wurtzite Al0.67Sc0.33N with Ca on 12.5% of the cation sites and compensating vacancies on 4.17% of the N sites (stress-free, one quasi-random Al26Sc16Ca6N46 cell, single domain) was studied in r²SCAN+rVV10 (remark: this method missed its lab check; linear only in small strains), where its piezoelectric charge constant d33 equals 47.3 pm/V, its piezoelectric charge constant d31 equals -16.6 pm/V, its piezoelectric charge constant d15 equals -2.9 pm/V and its d33,f piezo coefficient of a clamped thin film (c-axis direction) equals 21.22 pm/V. Within HSE06, polar Pca2₁ Hf0.5Zr0.5O2 containing Pb on 6.25% of cation sites together with compensating O-site vacancies on 3.12% of O sites (zero external stress, one Hf15Zr15Pb2O62 SQS supercell, one domain, index 1 for the long axis and 3 for the polar axis, pointing along P relative to fluorite) (remark: not checked against measurements) is found to have a piezoelectric charge constant d33 of -1.2 pm/V, a piezoelectric charge constant d31 of -4.4 pm/V, a piezoelectric charge constant d32 of -3.0 pm/V, a piezoelectric charge constant d15 of -4.2 pm/V, a piezoelectric charge constant d24 of 6.1 pm/V and a d33,f piezo coefficient of a clamped thin film (c-axis direction) of -3.28 pm/V. Hf0.5Zr0.5O2:(In,Ta) in the polar Pca2₁ phase, on 3.12% and 3.12% of cation sites respectively (zero external stress, one Hf15Zr15InTaO64 SQS supercell, one domain, index 1 for the long axis and 3 for the polar axis, pointing along P relative to fluorite) was studied in r²SCAN+rVV10 (remark: not checked against measurements), where its piezoelectric charge constant d33 equals -2.3 pm/V, its piezoelectric charge constant d31 equals -3.1 pm/V, its piezoelectric charge constant d32 equals -2.2 pm/V, its piezoelectric charge constant d15 equals -2.8 pm/V, its piezoelectric charge constant d24 equals 7.3 pm/V and its d33,f piezo coefficient of a clamped thin film (c-axis direction) equals -3.97 pm/V. Within LDA, wurtzite GaN with 33.3% Yb on the cation sublattice (single-domain, fully relaxed Ga32Yb16N48 supercell, one special quasi-random structure) (remark: the same calculation in r2SCAN+rVV10 missed its lab check) is found to have a piezoelectric charge constant d33 of 16.5 pm/V, a piezoelectric charge constant d31 of -6.8 pm/V, a piezoelectric charge constant d15 of -4.7 pm/V and a d33,f piezo coefficient of a clamped thin film (c-axis direction) of 8.67 pm/V. Pca21-phase Hf0.5Zr0.5O2 with germanium on 3.12% of its cation sites and charge-uncompensated vacancies on 3.12% of its O sites (zero external stress, one Zr16Hf15GeO62 SQS supercell, one domain, index 1 for the long axis and 3 for the polar axis, pointing along P relative to fluorite) was studied in r2SCAN (remark: not checked against measurements), where its piezoelectric charge constant d33 equals -1.8 pm/V, its piezoelectric charge constant d31 equals -3.6 pm/V, its piezoelectric charge constant d32 equals -2.9 pm/V, its piezoelectric charge constant d15 equals -3.5 pm/V, its piezoelectric charge constant d24 equals 7.8 pm/V and its d33,f piezo coefficient of a clamped thin film (c-axis direction) equals -3.81 pm/V. Within r2SCAN, cation-deficient wurtzite AlN with 6.25% of cation sites vacant to compensate Ge on 18.8% of cation sites (single-domain, fully relaxed Al36Ge9N48 supercell, one special quasi-random structure) (remark: the same calculation in r2SCAN+rVV10 missed its lab check) is found to have a piezoelectric charge constant d33 of 5.4 pm/V, a piezoelectric charge constant d31 of -2.3 pm/V, a piezoelectric charge constant d15 of -2.7 pm/V and a d33,f piezo coefficient of a clamped thin film (c-axis direction) of 4.15 pm/V. Within LDA, polar o-HfO2 with 12.5% of the cations replaced by Te (zero external stress, one Hf28Te4O64 SQS supercell, one domain, index 1 for the long axis and 3 for the polar axis, pointing along P relative to fluorite) (remark: not checked against measurements; functionals disagree widely) is found to have a piezoelectric charge constant d33 of -1.2 pm/V and a d33,f piezo coefficient of a clamped thin film (c-axis direction) of -2.64 pm/V. Within r²SCAN+rVV10, GaN (wurtzite), Zn content 6.25% and W content 2.08% of cation sites (single-domain, fully relaxed Ga44Zn3WN48 supercell, one special quasi-random structure) (remark: this method missed its lab check) is found to have a piezoelectric charge constant d33 of 2.9 pm/V, a piezoelectric charge constant d31 of -1.5 pm/V, a piezoelectric charge constant d15 of -3.2 pm/V and a d33,f piezo coefficient of a clamped thin film (c-axis direction) of 2.08 pm/V. wurtzite AlN with In on 25% of the cation sites, with the dopants filling whole columns along c (stress-free, Al36In12N48 cell, single domain) was studied in LDA (remark: the same calculation in r2SCAN+rVV10 missed its lab check), where its piezoelectric charge constant d33 equals 5.9 pm/V, its piezoelectric charge constant d31 equals -2.7 pm/V, its piezoelectric charge constant d15 equals -4.3 pm/V and its d33,f piezo coefficient of a clamped thin film (c-axis direction) equals 4.22 pm/V. Within r²SCAN+rVV10, wurtzite Al0.75Sc0.25N with Zn on 2.08% of the cation sites and O on 2.08% of the anion sites (stress-free, one quasi-random Al35Sc12ZnN47O cell, single domain) (remark: this method missed its lab check) is found to have a piezoelectric charge constant d33 of 14.9 pm/V, a piezoelectric charge constant d31 of -5.6 pm/V, a piezoelectric charge constant d15 of -2.8 pm/V and a d33,f piezo coefficient of a clamped thin film (c-axis direction) of 9.03 pm/V. ZrO2:(Ca,Nb) in the polar Pca2₁ phase, on 3.12% and 6.25% of cation sites respectively (zero external stress, one Zr29Nb2CaO64 SQS supercell, one domain, index 1 for the long axis and 3 for the polar axis, pointing along P relative to fluorite) was studied in r²SCAN+rVV10 (remark: not checked against measurements), where its piezoelectric charge constant d33 equals -2.6 pm/V, its piezoelectric charge constant d31 equals -3.2 pm/V, its piezoelectric charge constant d32 equals -3.2 pm/V, its piezoelectric charge constant d15 equals -2.9 pm/V, its piezoelectric charge constant d24 equals 9.3 pm/V and its d33,f piezo coefficient of a clamped thin film (c-axis direction) equals -4.53 pm/V. lanthanum-doped wurtzite AlN (16.7% of cation sites) with dopants only in alternate basal planes (monodomain state, Al40La8N48 cell at its equilibrium lattice parameters) was studied in r2SCAN (remark: the same calculation in r2SCAN+rVV10 missed its lab check), where its piezoelectric charge constant d33 equals 4.8 pm/V, its piezoelectric charge constant d31 equals -2.3 pm/V, its piezoelectric charge constant d15 equals -8.4 pm/V and its d33,f piezo coefficient of a clamped thin film (c-axis direction) equals 3.34 pm/V. GaN (wurtzite), Li content 12.5% and Si content 25% of cation sites (single-domain, fully relaxed Ga30Si12Li6N48 supercell, one special quasi-random structure) was studied in r2SCAN (remark: the same calculation in r2SCAN+rVV10 missed its lab check), where its piezoelectric charge constant d33 equals 2.5 pm/V, its piezoelectric charge constant d31 equals -1.2 pm/V, its piezoelectric charge constant d15 equals -2.3 pm/V and its d33,f piezo coefficient of a clamped thin film (c-axis direction) equals 1.90 pm/V. Within LDA, cation-deficient wurtzite ZnO with 4.17% of cation sites vacant to compensate Ga on 8.33% of cation sites (single-domain, fully relaxed Zn42Ga4O48 supercell, one special quasi-random structure) (remark: the same calculation in r2SCAN+rVV10 missed its lab check) is found to have a piezoelectric charge constant d33 of 12.5 pm/V, a piezoelectric charge constant d31 of -6.2 pm/V, a piezoelectric charge constant d15 of -13.7 pm/V and a d33,f piezo coefficient of a clamped thin film (c-axis direction) of 6.26 pm/V. Within r2SCAN, polar Pca2₁ HfO2 containing Sc on 18.8% of cation sites together with compensating O-site vacancies on 4.69% of O sites (zero external stress, one Hf26Sc6O61 SQS supercell, one domain, index 1 for the long axis and 3 for the polar axis, pointing along P relative to fluorite) (remark: not checked against measurements; the polar phase is strongly distorted; a more distorted form of the stress-free polar phase is lower; functionals disagree widely) is found to have a piezoelectric charge constant d33 of 1.5 pm/V and a d33,f piezo coefficient of a clamped thin film (c-axis direction) of 0.70 pm/V. Within PBEsol, polar Pca2₁ ZrO2 containing Be on 6.25% of cation sites together with compensating O-site vacancies on 3.12% of O sites (zero external stress, one Zr30Be2O62 SQS supercell, one domain, index 1 for the long axis and 3 for the polar axis, pointing along P relative to fluorite) (remark: not checked against measurements) is found to have a piezoelectric charge constant d33 of -1.2 pm/V, a piezoelectric charge constant d31 of -1.9 pm/V, a piezoelectric charge constant d32 of -2.5 pm/V, a piezoelectric charge constant d15 of -2.4 pm/V, a piezoelectric charge constant d24 of 9.2 pm/V and a d33,f piezo coefficient of a clamped thin film (c-axis direction) of -2.67 pm/V. Within HSE06, Hf0.5Zr0.5O2:(Ca,W) in the polar Pca2₁ phase, on 6.25% and 6.25% of cation sites respectively (zero external stress, one Hf14Zr14Ca2W2O64 SQS supercell, one domain, index 1 for the long axis and 3 for the polar axis, pointing along P relative to fluorite) (remark: not checked against measurements) is found to have a piezoelectric charge constant d33 of -1.8 pm/V, a piezoelectric charge constant d31 of -7.4 pm/V, a piezoelectric charge constant d32 of -1.8 pm/V, a piezoelectric charge constant d15 of -5.2 pm/V, a piezoelectric charge constant d24 of 6.6 pm/V and a d33,f piezo coefficient of a clamped thin film (c-axis direction) of -4.06 pm/V. Within HSE06, Hf0.5Zr0.5O2:(Lu,Nb) in the polar Pca2₁ phase, on 12.5% and 12.5% of cation sites respectively (zero external stress, one Hf12Zr12Lu4Nb4O64 SQS supercell, one domain, index 1 for the long axis and 3 for the polar axis, pointing along P relative to fluorite) (remark: not checked against measurements) is found to have a piezoelectric charge constant d33 of -1.9 pm/V, a piezoelectric charge constant d31 of -8.3 pm/V, a piezoelectric charge constant d32 of -2.2 pm/V, a piezoelectric charge constant d15 of -5.9 pm/V, a piezoelectric charge constant d24 of 7.5 pm/V and a d33,f piezo coefficient of a clamped thin film (c-axis direction) of -4.25 pm/V. polar orthorhombic (Pca2_1) HfO2, Y on 3.12% of cation sites, Gd on 3.12% of cation sites, compensating O vacancies on 1.56% of O sites (zero external stress, one Hf30YGdO63 SQS supercell, one domain, index 1 for the long axis and 3 for the polar axis, pointing along P relative to fluorite) was studied in r²SCAN+rVV10 (remark: not checked against measurements), where its piezoelectric charge constant d33 equals -2.3 pm/V, its piezoelectric charge constant d31 equals -2.1 pm/V, its piezoelectric charge constant d32 equals -2.1 pm/V, its piezoelectric charge constant d15 equals -2.3 pm/V, its piezoelectric charge constant d24 equals 6.4 pm/V and its d33,f piezo coefficient of a clamped thin film (c-axis direction) equals -3.64 pm/V. Within r²SCAN+rVV10, wurtzite AlN with 16.7% Nd on the cation sublattice (single-domain, fully relaxed Al40Nd8N48 supercell, one special quasi-random structure) (remark: this method missed its lab check) is found to have a piezoelectric charge constant d33 of 6.3 pm/V, a piezoelectric charge constant d31 of -3.0 pm/V, a piezoelectric charge constant d15 of -5.7 pm/V and a d33,f piezo coefficient of a clamped thin film (c-axis direction) of 4.24 pm/V. HfO2:(Ga,Nb) in the polar Pca2₁ phase, on 12.5% and 12.5% of cation sites respectively (zero external stress, one Hf24Ga4Nb4O64 SQS supercell, one domain, index 1 for the long axis and 3 for the polar axis, pointing along P relative to fluorite) was studied in r2SCAN (remark: not checked against measurements; uncertain, as one strain is very soft; functionals disagree widely), where its piezoelectric charge constant d33 equals -7.7 pm/V. polar Pca2₁ Hf0.75Zr0.25O2 containing Al on 12.5% of cation sites together with compensating O-site vacancies on 3.12% of O sites (zero external stress, one Hf21Zr7Al4O62 SQS supercell, one domain, index 1 for the long axis and 3 for the polar axis, pointing along P relative to fluorite) was studied in r²SCAN+rVV10 (remark: not checked against measurements; uncertain, as one strain is very soft), where its piezoelectric charge constant d33 equals -5.6 pm/V, its piezoelectric charge constant d31 equals -6.4 pm/V, its piezoelectric charge constant d32 equals -0.4 pm/V, its piezoelectric charge constant d15 equals -3.6 pm/V and its piezoelectric charge constant d24 equals 6.4 pm/V. Within r2SCAN, AlN (wurtzite), Be content 8.33% and Si content 8.33% of cation sites (single-domain, fully relaxed Al40Be4Si4N48 supercell, one special quasi-random structure) (remark: the same calculation in r2SCAN+rVV10 missed its lab check) is found to have a piezoelectric charge constant d33 of 4.6 pm/V, a piezoelectric charge constant d31 of -1.9 pm/V, a piezoelectric charge constant d15 of -1.9 pm/V and a d33,f piezo coefficient of a clamped thin film (c-axis direction) of 3.61 pm/V. Within PBEsol, GaN (wurtzite), Be content 16.7% and Si content 16.7% of cation sites (single-domain, fully relaxed Ga32Be8Si8N48 supercell, one special quasi-random structure) (remark: the same calculation in r2SCAN+rVV10 missed its lab check) is found to have a piezoelectric charge constant d33 of 2.2 pm/V, a piezoelectric charge constant d31 of -1.0 pm/V, a piezoelectric charge constant d15 of -2.0 pm/V and a d33,f piezo coefficient of a clamped thin film (c-axis direction) of 1.68 pm/V. wurtzite AlN with Sc on 33.3% of the cation sites, with the dopants confined to every second basal plane (stress-free, Al32Sc16N48 cell, single domain) was studied in r2SCAN, where its piezoelectric charge constant d33 equals 13.3 pm/V, its piezoelectric charge constant d31 equals -5.2 pm/V, its piezoelectric charge constant d15 equals -3.1 pm/V and its d33,f piezo coefficient of a clamped thin film (c-axis direction) equals 7.77 pm/V. Within LDA, polar orthorhombic (Pca21) Hf0.5Zr0.5O2 with Nb on 12.5% of the cation sites and N on 6.25% of the anion sites (stress-free, one quasi-random Hf14Zr14Nb4O60N4 cell, single domain, axis 1 the long one and 3 along the polarization as counted from fluorite) (remark: not checked against measurements) is found to have a piezoelectric charge constant d33 of -2.1 pm/V, a piezoelectric charge constant d31 of -1.9 pm/V, a piezoelectric charge constant d32 of -2.3 pm/V, a piezoelectric charge constant d15 of -2.9 pm/V, a piezoelectric charge constant d24 of 9.0 pm/V and a d33,f piezo coefficient of a clamped thin film (c-axis direction) of -3.57 pm/V. Within PBEsol, polar orthorhombic (Pca21) HfO2 with Zr on 50% of the cation sites, with the dopants filling adjacent cation planes in turn, normal to the polar phase's b axis (stress-free, Hf16Zr16O64 cell, single domain, axis 1 the long one and 3 along the polarization as counted from fluorite) (remark: not checked against measurements) is found to have a piezoelectric charge constant d33 of -2.3 pm/V, a piezoelectric charge constant d31 of -2.4 pm/V, a piezoelectric charge constant d32 of -2.4 pm/V, a piezoelectric charge constant d15 of -2.7 pm/V, a piezoelectric charge constant d24 of 8.4 pm/V and a d33,f piezo coefficient of a clamped thin film (c-axis direction) of -3.83 pm/V. Within HSE06, ZrO2 in the polar orthorhombic Pca2_1 structure with Ca replacing 3.12% of the cations and O vacancies on 1.56% (compensating) and 3.12% (uncompensated) of the O sites (zero external stress, one Zr31CaO61 SQS supercell, one domain, index 1 for the long axis and 3 for the polar axis, pointing along P relative to fluorite) (remark: not checked against measurements) is found to have a piezoelectric charge constant d33 of -2.2 pm/V, a piezoelectric charge constant d31 of -2.1 pm/V, a piezoelectric charge constant d32 of -2.4 pm/V, a piezoelectric charge constant d15 of -2.6 pm/V, a piezoelectric charge constant d24 of 7.7 pm/V and a d33,f piezo coefficient of a clamped thin film (c-axis direction) of -3.65 pm/V. Within r²SCAN+rVV10, polar Pca2₁ ZrO2 containing Mn on 3.12% of cation sites together with compensating O-site vacancies on 1.56% of O sites (zero external stress, one Zr31MnO63 SQS supercell, one domain, index 1 for the long axis and 3 for the polar axis, pointing along P relative to fluorite) (remark: not checked against measurements) is found to have a piezoelectric charge constant d33 of -2.2 pm/V, a piezoelectric charge constant d31 of -2.1 pm/V, a piezoelectric charge constant d32 of -3.4 pm/V, a piezoelectric charge constant d15 of -2.8 pm/V, a piezoelectric charge constant d24 of 8.6 pm/V and a d33,f piezo coefficient of a clamped thin film (c-axis direction) of -3.99 pm/V. wurtzite Al0.75Sc0.25N with Zn on 4.17% of the cation sites and O on 4.17% of the anion sites (single-domain, fully relaxed Al34Sc12Zn2N46O2 supercell, one special quasi-random structure) was studied in r²SCAN+rVV10 (remark: this method missed its lab check), where its piezoelectric charge constant d33 equals 15.0 pm/V, its piezoelectric charge constant d31 equals -5.6 pm/V, its piezoelectric charge constant d15 equals -2.8 pm/V and its d33,f piezo coefficient of a clamped thin film (c-axis direction) equals 9.11 pm/V. Within HSE06, wurtzite ZnO with Be on 41.7% of the cation sites (stress-free, one quasi-random Zn28Be20O48 cell, single domain) (remark: the same calculation in r2SCAN+rVV10 missed its lab check) is found to have a piezoelectric charge constant d33 of 4.2 pm/V, a piezoelectric charge constant d31 of -2.4 pm/V, a piezoelectric charge constant d15 of -3.4 pm/V and a d33,f piezo coefficient of a clamped thin film (c-axis direction) of 2.19 pm/V. Within PBEsol, wurtzite Al0.83Sc0.17N with charge-compensating vacancies on 2.08% of cation sites and 2.08% of N sites (single-domain, fully relaxed Al39Sc8N47 supercell, one special quasi-random structure) is found to have a piezoelectric charge constant d33 of 14.9 pm/V, a piezoelectric charge constant d31 of -5.2 pm/V, a piezoelectric charge constant d15 of -3.1 pm/V and a d33,f piezo coefficient of a clamped thin film (c-axis direction) of 9.72 pm/V.